At the ωB97M-V//ωB97X-D3(BJ) level, the gas-phase protolysis MoCp2Cl2 + HI → MoCpCl2I + CpH (remark: this method missed its lab check on activation energies) shows a TS enthalpy at 298 K relative to separated reactants (singlet pathway, step 1 of 2) of 105.3 kJ/mol.